When ordered RuGe0.5Si0.5(100) (space group P21) (9.5 Å slab) is calculated with GGA-PBEsol, the work function is 4.67 eV.
When ordered MnS0.5Te0.5(11-20) (space group R3m) (6.3 Å slab) is calculated with GGA-PBE, the work function is 4.95 eV.